Formula & System & Theory & Remark & Segregation energy from an interstitial site in bulk Cu (negative if bound) (most stable site) [eV] \\
\hline
B at the Σ3 (112)[1-10] symmetric tilt grain boundary in fcc Cu & one solute atom per 0.63 nm² & PBEsol & the same calculation in r2SCAN missed its lab check & -1.11 \\